According to DFT-r2SCAN, W6Mo2Nb2Ta (Cm) has a density of states within about 0.4 eV of the Fermi level of 0.425 states/eV per atom and an energy of mixing from TaNb2W8 and TaNb2Mo8 in the C2/m structure of -2.897 meV/atom. According to DFT-r2SCAN, AlMn3Sc2 (R-3m) has a density of states within about 0.4 eV of the Fermi level of 0.847 states/eV per atom. According to DFT-PBEsol, V3GeO8 (Immm) has a density of states within about 0.4 eV of the Fermi level of 0.455 states/eV per atom, a spin polarisation near the Fermi level of 85.15 % and a largest spin moment on one atom of 1.157 μB. According to DFT-HSE06, GaCu2AuTe4 (Amm2) has a density of states within about 0.4 eV of the Fermi level of 0.352 states/eV per atom. According to BLYP, a neutral Si vacancy (6-fold site) in Co6ZrSi4 (P-6m2) (33-atom cell) has a density of states within about 0.4 eV of the Fermi level of 0.765 states/eV per atom, a spin polarisation near the Fermi level of -8.72 %, a net spin moment of the cell of 2.489 μB and a largest spin moment on one atom of 0.452 μB. At the AM05 level, CuLaBaO4 (I4mm) shows a density of states within about 0.4 eV of the Fermi level of 0.280 states/eV per atom. At the r²SCAN+D3(BJ) level, 1T-TiSe2 (P-3m1) shows a density of states within about 0.4 eV of the Fermi level of 0.287 states/eV per atom. According to SCAN+rVV10, Sn on the Fe site (Sn_{Fe}) in Al6Fe (Cmcm) (x_Sn = 25%) has a density of states within about 0.4 eV of the Fermi level of 0.417 states/eV per atom. At the DFT-r2SCAN level, Ni on the Si site (Ni_{Si}) in Al6CoSi2 (P31m) (on 1 of 12 sublattice sites) shows a density of states within about 0.4 eV of the Fermi level of 0.253 states/eV per atom. According to r²SCAN+rVV10, As on the Sn site (As_{Sn}) in SnLa2CaN (P2/m) (on 1 of 6 sublattice sites) has a density of states within about 0.4 eV of the Fermi level of 0.493 states/eV per atom. According to DFT-HSE06, Ba on the La site (Ba_{La}) in PdPt6La2B (R-3m) (on 1 of 8 sublattice sites) has a density of states within about 0.4 eV of the Fermi level of 0.414 states/eV per atom. According to DFT-PBEsol, Co4FeZr (F-43m) has a density of states within about 0.4 eV of the Fermi level of 1.212 states/eV per atom, a spin polarisation near the Fermi level of -61.61 % and a largest spin moment on one atom of 2.796 μB. According to DFT-HSE06, Ca on the vanadium site (Ca_{V}) in D022 vanadium trialuminide (on 1 of 9 sublattice sites) has a density of states within about 0.4 eV of the Fermi level of 0.180 states/eV per atom. At the optPBE-vdW level, TiMoCo6 (Pmm2) shows a density of states within about 0.4 eV of the Fermi level of 1.208 states/eV per atom, a spin polarisation near the Fermi level of -35.97 % and a largest spin moment on one atom of 1.060 μB. According to r²SCAN+D3(BJ), P on the Se site (P_{Se}) (site 2 of 8) in ordered PtSe1.6Te0.4 (P3m1) (on 1 of 32 sublattice sites) has a density of states within about 0.4 eV of the Fermi level of 0.265 states/eV per atom. According to HISS, RhIrLaSb2 (P4/nmm) has a density of states within about 0.4 eV of the Fermi level of 0.475 states/eV per atom. According to DFT (LDA), a neutral Sc-on-Au antisite defect (Sc_{Au}) (4-fold site) in Au4ScMg2Sr (R-3m) (32-atom simulation cell) has a density of states within about 0.4 eV of the Fermi level of 0.582 states/eV per atom. At the DFT-HSE06 level, a neutral Co-on-Al antisite defect (Co_{Al}) (8-fold site) in Al3Ni2PtCo2 (Cmmm) (32-atom simulation cell) shows a density of states within about 0.4 eV of the Fermi level of 0.316 states/eV per atom, a spin polarisation near the Fermi level of -16.34 %, a net spin moment of the cell of 16.36 μB and a largest spin moment on one atom of 2.225 μB. According to DFT-PBEsol, a neutral Co-site vacancy (V_{Co}) in Al5Ni2CoRu2 (P4mm) (40-atom simulation cell) has a density of states within about 0.4 eV of the Fermi level of 0.447 states/eV per atom, a spin polarisation near the Fermi level of 0.36 %, a net spin moment of the cell of 0.697 μB and a largest spin moment on one atom of 0.351 μB. According to DFT-HSE06, Mg on the Ag site (Mg_{Ag}) in NiAgTe2 (R-3m) (on 1 of 7 sublattice sites) has a density of states within about 0.4 eV of the Fermi level of 0.461 states/eV per atom. According to DFT-r2SCAN, Au on the Al site (Au_{Al}) in fluorite-type platinum dialuminide (on 1 of 16 sublattice sites) has a density of states within about 0.4 eV of the Fermi level of 0.374 states/eV per atom. According to PBEsol+SOC, Co on the Cu site (Co_{Cu}) (site 3 of 4) in Cu4Ag (P4/nmm) (x_Co = 12.5%) has a density of states within about 0.4 eV of the Fermi level of 0.497 states/eV per atom, a net spin moment of the cell of 1.534 μB, a largest spin moment on one atom of 1.624 μB and a largest orbital moment on one atom, in size of 0.112 μB. According to DFT-HSE06, Ir substituting for Au (next to 10 Au and 2 Sn) in Au5Sn (R32) (1 in 20) (remark: doubtful) has a density of states within about 0.4 eV of the Fermi level of 0.292 states/eV per atom. At the r²SCAN+SOC level, a neutral Sn-site vacancy (V_{Sn}) in SnGe5 (P-3m1) (36-atom simulation cell) shows a density of states within about 0.4 eV of the Fermi level of 0.168 states/eV per atom. At the MS-B86bl level, vanadium on the Si site in Cr3Si-type trimolybdenum silicide (on 1 of 8 sublattice sites) shows a density of states within about 0.4 eV of the Fermi level of 0.560 states/eV per atom. At the HISS level, a neutral Ga-on-Sc antisite defect (Ga_{Sc}) (17-fold site) in Ga5Cu6Sc3 (C2/m) (28-atom simulation cell) shows a density of states within about 0.4 eV of the Fermi level of 0.324 states/eV per atom. At the mBEEF level, Al6NiRu5 (P4/mmm) shows a density of states within about 0.4 eV of the Fermi level of 0.606 states/eV per atom. According to DFT-r2SCAN, Nb6TaTi (Amm2) has a density of states within about 0.4 eV of the Fermi level of 1.373 states/eV per atom. According to DFT-HSE06, a neutral Zn-on-Au antisite defect (Zn_{Au}) (4-fold site) in Zn4Au3RhLa2 (P-4m2) (30-atom simulation cell) has a density of states within about 0.4 eV of the Fermi level of 0.482 states/eV per atom. At the TASK level, BaMnGa2Ge (P2/m) shows a density of states within about 0.4 eV of the Fermi level of 0.353 states/eV per atom. According to TASK, neutral interstitial H (H_{i}) in Pd6Ba2BAs (C2/m) (30-atom simulation cell) has a density of states within about 0.4 eV of the Fermi level of 0.417 states/eV per atom. At the DFT-PBEsol level, Sb substituting for Sn (site 2 of 2) in AgCu5Sn2 (Pmm2) (12.5% Sb) shows a density of states within about 0.4 eV of the Fermi level of 0.247 states/eV per atom.